r²SCAN+rVV10 run on lanthanum copper bismuth antimonide (La3Cu3Bi2Sb2) in I213 finished: density = 8.61 g/cm³, energy above competing phases = 4 meV/atom, cohesive energy = 4.45 eV/atom